Simulation summary

## coesite (SiO2)
DFT (PBEsol) results
calculated largest E_g near the Fermi energy: 5.610 eV
calculated energy gap between occupied and unoccupied states: 5.610 eV
lab value: SiO2 (phase not stated): band gap 9.0 eV (indirect)

## GaCrMgS4 (space group #74), Sb_S (next to 1 Cr, 2 Ga and 1 Mg), substitution level 1/16
DFT (r2SCAN) results
remark: doubtful
substitution energy: 3.2 eV